Computed values

At the optB88-vdW level, CrB-type strontium monosilicide (remark: doubtful) shows an average vF of 3.697 10⁵ m/s. According to r2SCAN meta-GGA, C3MoTa2 (P-3m1) has a heat of formation of -0.44 eV atom⁻¹. According to GGA-PBE, ordered Ge0.5Si0.5C (P3m1) (biaxially strained by +1% in the (0001) plane) has an average volume per atom of 11.5 Å^3/atom. At the GGA-PBE level, ordered Hf0.5Ti0.5N (P-3m1) shows a theoretical density of 9.474 g/cm^3, an average nearest-neighbor distance of 2.217 Å, a cell parameter a of 3.078 Å, a unit-cell parameter c of 5.432 Å and an average of the 6 shortest interatomic distances from the Ti site of 2.197 Å. At the r2SCAN meta-GGA level, Cd3STe2 (Cm) ((001) biaxial strain, ε∥ = +2.4%, ε⊥ = 0) shows an average nearest-neighbor distance of 2.706 Å, a shortest S–neighbor distance in the first coordination shell of 2.588 Å and a longest S bond length in the first coordination shell of 2.694 Å. At the DFT-LDA level, CdFe4Mn2Pb (R-3m) shows a net magnetic moment μ of 1.71 Bohr magnetons per atom. According to GFN1-xTB (tight binding), Co3PtSi4 (R3) has an average volume per atom of 12.6 Å^3/atom. According to PW91, Al3Cu (P4/mmm) has an average DOS within approximately ±0.2 eV of the Fermi level of 0.300 states/eV per atom.